DFT results

Crystal & Symmetry & Case & Functional & Remark & Result \\
\hline
hexagonal tungsten silicide & P6_222, #180 & arsenic atom occupying a silicon lattice site (As_Si), sublattice concentration 1/18 & N12 & - & energy of substitution 1.72 eV \\
FeIn3 & P4_2/mnm, #136 & - & hybrid DFT (HSE06) & - & theoretical electronic band gap 0.55 eV \\
elemental rubidium (Rb) & - & film with its surfaces parallel to the (001) planes, ~11 Å thick & DFT (LDA) & - & electron work function 2.29 eV \\
SrMgGe & Pnma & (100) surface, 3.9 Å film & DFT (r2SCAN) & doubtful & electron work function 3.01 eV \\
Y3ScO6 & R-3 & - & DD-r²SCANH & - & theoretical widest band gap in the vicinity of the Fermi level 7.346 eV; theoretical energy gap between occupied and unoccupied states 7.346 eV \\
ZrHfS3Te & Cm, #8 & - & HSE06+D3(BJ) & - & theoretical electronic band gap 0.00 eV \\
Cd3ZnS2Te2 & Pmm2, #25 & neutral cadmium-site vacancy (V_Cd) (next to 4 Te), calculated in a cell of 32 atoms & DFT (r2SCAN) & - & mean outward relaxation of the nearest neighbours around the defect -0.282 angstrom; largest atomic shift in the host crystal 0.343 angstrom \\
Ga3Se2S & P3m1, #156 & arsenic atom occupying a selenium lattice site (As_Se) (site 4 of 4), sublattice concentration 1/12 & r²SCAN+rVV10 & - & energy of substitution 1.74 eV \\
MgAgCu2 & I4/mmm, #139 & (100) surface, t_film = 5.8 Å & hybrid DFT (HSE06) & - & DOS near EF (about ±0.2 eV) 0.294 states/eV per atom \\
Rb2KNaCu2As2 & Pm, #6 & - & DFT-PBEsol & - & mean separation ⟨d⟩ between potassium and its 15 closest neighbors 3.689 angstrom; mean separation ⟨d⟩ between sodium and its 15 closest neighbors 3.647 angstrom \\
GaSeS & P1 & As substituting for Se (3-fold site), 12.5% As & DFT-PBEsol & - & theoretical widest band gap in the vicinity of the Fermi level 0.731 eV; theoretical energy gap between occupied and unoccupied states 0.000 eV \\
Ni2Si3 & P6_3/mmc, #194 & aluminum atom occupying a nickel lattice site (Al_Ni), sublattice concentration 1/12 & DFT (r2SCAN) & - & a-axis lattice constant 3.694 angstrom; lattice parameter c 11.11 angstrom; average distance from the dopant site to its 8 nearest neighbors 2.509 angstrom; relative change in volume per atom 2.406 % \\
TiRuNiAl & F-43m & neutral Al-on-Ni antisite, 32-atom cell, from the pure elements & DFT-PBEsol & - & E_form 0.68 eV \\
MoZn3 & Pm-3m, #221 & (111) surface, t_film = 11.0 Å & DFT (r2SCAN) & - & surface energy σ 2.02 J/m2 \\
RbGaP & C2/m & (010) surface, 4.0 Å film & hybrid DFT (HSE06) & - & ionization energy 2.36 eV \\
KRh2P2 & I4/mmm, #139 & (100) surface, t_film = 7.8 Å & DFT (LDA) & doubtful: it includes the strain energy of another functional's geometry & surface energy σ 1.29 J/m2 \\